First-principles data

Q: What does r2SCAN+SOC give for C₁₃H₁₉NO₅ [No. 4]?
A: The energy separation of the spin-split valence bands is 0.00 meV and the spin splitting of the conduction band is 1 meV.

Q: What does r2SCAN+SOC give for Li₆CaCeO₆ [No. 163]?
A: The energy separation of the spin-split valence bands is 0.00 meV, the linear spin-splitting coefficient for holes is 0.00 eV Å, the spin splitting of the conduction band is 0.00 meV and the k-linear conduction-band spin-splitting coefficient is 0.00 eV Å.

Q: What does r2SCAN+SOC give for YScUO₆ [No. 163]?
A: The energy separation of the spin-split valence bands is 0.00 meV, the linear spin-splitting coefficient for holes is 0.00 eV Å, the spin splitting of the conduction band is 0.00 meV and the k-linear conduction-band spin-splitting coefficient is 0.00 eV Å.

Task: estimate the r2SCAN+SOC result for BaCu₂GeSeS₃ [No. 1].
Answer: energy separation of the spin-split valence bands 0.00 meV, linear spin-splitting coefficient for holes 0.05 eV Å, spin splitting of the conduction band 0.00 meV and k-linear conduction-band spin-splitting coefficient 0.07 eV Å